{"compound": "TaGe", "space_group": "Fm-3m, #225", "method": "MACE-MPA-0 (machine-learned potential)", "formation energy [eV per atom]": 0.09}
{"compound": "Zr₄TiNb₃Ge₄", "space_group": "I-42m, #121", "method": "MACE-MPA-0 (machine-learned potential)", "formation energy [eV per atom]": -0.73}
{"compound": "Ti₂C", "space_group": "P-31m, #162", "method": "GGA-PBEsol", "formation energy [eV per atom]": -0.65}
{"compound": "HfZrGeP", "space_group": "R3m, #160", "method": "r²SCAN", "formation energy [eV per atom]": -1.03}
{"compound": "AlInNb₂O₈", "space_group": "P2, #3", "method": "GGA-PBEsol", "formation energy [eV per atom]": -2.57}
{"compound": "SrCaAl₂", "space_group": "Amm2, #38", "method": "WC", "remark": "doubtful: it includes the strain energy of another functional's geometry", "formation energy [eV per atom]": -0.20}
{"compound": "Ti₂Te₅Se", "space_group": "Pm, #6", "method": "rVV10", "formation energy [eV per atom]": -0.49}
{"compound": "CsRb₃I₈", "space_group": "Cm, #8", "method": "PET-OMAD-S (machine-learned potential)", "formation energy [eV per atom]": -1.18}
{"compound": "Ta2CrCo", "space_group": "Fm-3m", "method": "GGA-PBEsol", "formation energy [eV per atom]": -0.10}
{"compound": "Al4BAs5", "space_group": "R3m", "method": "optB88-vdW", "formation energy [eV per atom]": -0.34}
{"compound": "BaFe₂C₂", "space_group": "I4/mmm, #139", "method": "HSE", "formation energy [eV per atom]": 0.52}
{"compound": "Ca2Au3Si", "space_group": "Pmm2", "method": "r²SCAN", "formation energy [eV per atom]": -0.73}
{"compound": "KNaGe₂H₆", "space_group": "Pm, #6", "method": "PET-MAD-S 1.6 (machine-learned potential)", "remark": "doubtful: it relaxed to a cell whose proportions differ from the given one's by over 8%", "formation energy [eV per atom]": -0.09}
{"compound": "Nb₂MoIr", "space_group": "Fm-3m, #225", "method": "GGA-PBEsol", "formation energy [eV per atom]": -0.28}
{"compound": "HfZrS₂Se₂", "space_group": "C2/m, #12", "method": "HSE", "remark": "doubtful: it includes the strain energy of another functional's geometry", "formation energy [eV per atom]": -1.64}
{"compound": "V4WRu", "space_group": "Cmmm", "method": "LDA", "remark": "doubtful: it includes the strain energy of another functional's geometry", "formation energy [eV per atom]": -0.20}